Simulation summary

With rev-vdW-DF2, we obtain for an ordered monolayer of the thiol C12H23F3S (R-SH → RS* + ½ H2, R = 12,12,12-trifluorododecyl) on bare TiN(100) (3.74 molecules per nm², 1 per cell) (remark: this kind of calculation missed its lab check; such changes were mostly too negative) a change in work function on coating of 2.22 eV.

With r2SCAN+rVV10 on rev-vdW-DF2 geometries, we obtain for an ordered monolayer of the phosphonic acid C12H27O3P (R-PO(OH)2 → RPO3H* + ½ H2, R = dodecyl) on clean Al(111) (molecular coverage 4.15 nm⁻², 2 per periodic cell) (remark: this kind of calculation missed its lab check; such changes were mostly too negative; a thicker slab binds a little more weakly) a change in work function on coating of -1.79 eV.

Calculations on an ordered monolayer of the thiol C6H6S (R-SH → RS* + ½ H2, R = phenyl) on bare (110)-oriented RuAl surface (molecular coverage 3.99 nm⁻², 2 per periodic cell) with r2SCAN+rVV10 on rev-vdW-DF2 geometries (remark: this kind of calculation missed its lab check; r2SCAN+rVV10's magnetism here may be an artefact; such changes were mostly too negative; a ring has leant over, and binds through its carbons) yield a change in work function on coating of -1.68 eV.

With BEEF-vdW on rev-vdW-DF2 geometries, we obtain for an ordered monolayer of the amine C12H27N (R-NH2 → RNH2*, R = dodecyl) on bare Ir(111) (3.93 molecules per nm², 1 per cell) (remark: this kind of calculation missed its lab check; such changes were mostly too negative) a change in work function on coating of -3.06 eV.

With r2SCAN+rVV10 on rev-vdW-DF2 geometries, we obtain for an ordered monolayer of the amine C4H11N (R-NH2 → RNH2*, R = butyl) on clean Au(111) (molecular coverage 4.58 nm⁻², 1 per periodic cell) (remark: this kind of calculation missed its lab check; such changes were mostly too negative; without the herringbone reconstruction) a change in work function on coating of -2.69 eV.

Calculations on an ordered monolayer of the phosphonic acid C7H9O3P (R-PO(OH)2 → RPO3H* + ½ H2, R = benzyl) on bare Ta(110) (3.72 molecules per nm², 2 per cell) with r2SCAN+rVV10 on rev-vdW-DF2 geometries (remark: this kind of calculation missed its lab check; such changes were mostly too negative) yield a change in work function on coating of -2.39 eV.

Calculations on an ordered monolayer of the thiol C10H5F17S (R-SH → RS* + H*, R = 1H,1H,2H,2H-perfluorodecyl, H* on a surface anion) on bare (10-10)-oriented AlN surface (molecular coverage 3.24 nm⁻², 1 per periodic cell) with rev-vdW-DF2 (remark: this kind of calculation missed its lab check; such changes were mostly too negative) yield a change in work function on coating (the step in the vacuum level, with no band bending) of 0.64 eV.